At the r²SCAN+rVV10 with HSE06 band edges level, C2/c LuNbO4(110) on I4/mmm SrO2(001) shows a valence offset (film less substrate) of -0.599 eV and a conduction offset (film less substrate) of -0.100 eV.

At the r²SCAN+rVV10 level, cubic YH2(110) on rhombohedral GeTe(11-20) (remark: this method failed a lab check: work of separation) shows a work of separation of 1.39 J/m².

At the r²SCAN+rVV10 level, δ-NbN(100) on cubic VN(100), fit 2 shows a work of separation of 1.53 J/m², a shortest distance across of 2.12 Å and a contact potential of -0.492 eV.

According to DFT-r2SCAN, Al3Os4Ta in #229 has a volume of 14 Å³/atom.